| compound | space group | case | method | slip vector length [Å] |
|---|---|---|---|---|
| InP | #186 | slip by 1/3[1-100] on the (0001) plane, glide-set plane | r2SCAN meta-GGA | 2.407 |
| V | #229 | slip by 1/2[11-1] on the (112) plane | r2SCAN meta-GGA | 2.583 |
| SiC | #186 | slip by 1/3[-12-10] on the (10-10) plane, slip between atomic layers separated by 1.78 Å | r2SCAN meta-GGA | 3.075 |
| Ge | #227 | slip by 1/2[1-10] on the (111) plane, shuffle plane, n-type with a carrier density of 2×10²⁰ cm⁻³ | r2SCAN meta-GGA | 4.014 |
| Cu$_3$Au | #221 | slip by 1/6[11-2] on the (111) plane, interlayer gap 2.19 Å at the cut, equibiaxial compressive strain of 2% within the slip plane | r2SCAN meta-GGA | 1.494 |
| GaSb | #216 | slip by 1/6[11-2] on the (111) plane, glide set, ε$_⊥$ = −3% (tension positive), work against the corresponding fixed normal stress included | r2SCAN meta-GGA | 2.504 |
| Zr | #194 | slip by 1/3[1-100] on the (0001) plane, 2% in-plane biaxial compression | r2SCAN meta-GGA | 1.836 |
| GaP | F-43m | slip by 1/6[11-2] on (111), in the glide set | r2SCAN meta-GGA | 2.226 |
| ZnTe | F-43m | slip by 1/2[110] on (001), between atomic planes 1.53 Å apart | r2SCAN meta-GGA | 4.324 |
| Pd | #225 | slip by 1/6[11-2] on the (111) plane, 2% in-plane biaxial compression | r2SCAN meta-GGA | 1.564 |